Calculated properties

[HSE06] Zn2MgBa (space group R3m, rhombohedral), -2% uniaxial strain along [0001]: calculated band gap = 0.00 eV
[PET-MAD-S 1.6 (machine-learned potential)] Sn2Ga3PdCa3 (space group P-62m, hexagonal): lowest optical phonon at the zone centre (negative if imaginary) = 68.89 cm⁻¹
[r2SCAN+rVV10] NiIr8 (space group I4/mmm, tetragonal), +1.5% uniaxial strain along [100], other dimensions held: density of states within about 0.2 eV of the Fermi level = 1.068 states/eV per atom
[WC] GaMnGe (space group P4/nmm, tetragonal), +1.2% biaxial strain in the (001) plane: volume = 14.9 Å³ per atom
[r2SCAN] RuTiBa4O8 (space group Cmmm, orthorhombic), -1% uniaxial strain along [010]: largest spin moment on one atom = 1.414 μB, energy relative to the unstrained cell = 0.890 meV/atom, uniaxial stress, positive in tension = -1.651 GPa
[OFR2] NiPtRhFe (space group Pmmm, orthorhombic): net moment = 1.23 μB per atom
[PET-OMat-S (machine-learned potential)] Yb3InN2 (space group P63/mmc) (remark: doubtful: it relaxed to a cell whose proportions differ from the given one's by over 8%): bulk modulus = 104 GPa
[OFR2] InRh6Ir (space group P4/mmm, tetragonal), +3% uniaxial strain along [001]: density of states within about 0.2 eV of the Fermi level = 0.932 states/eV per atom